rhombohedral SrBiMnFeO6 in R3, rhombohedral by r2SCAN meta-GGA -> net magnetization μ₀M with unconstrained spin directions 0.00 T, energy of the FM state above the lowest magnetic order (collinear or noncollinear) 4 meV per magnetic atom
orthorhombic intermetallic CaAuTl in Cmcm, orthorhombic by r2SCAN meta-GGA -> formation energy from the elements -0.61 eV per atom
Sc3Se2 in Pnma by r2SCAN meta-GGA -> net magnetic moment μ 0.00 μ_B/atom
BaCuSb in P63/mmc by r2SCAN+rVV10 -> formation energy from the elements -0.84 eV per atom